With rev-vdW-DF2, we obtain for the CoSi$_{2}$(111) slab with one P atom substituted at the Co site 0.7 Å below its Si-terminated surface a height of P above the clean surface's top atoms of -0.17 Å, a displacement of P from the lattice site of 0.52 Å, a distance from P to the nearest Si of 2.40 Å, a Bader charge of P of -1.14 e and a largest displacement of a host atom of 0.26 Å.